First-principles data

- V6PtIn (Pm-3): r2SCAN meta-GGA bulk modulus B0 152 GPa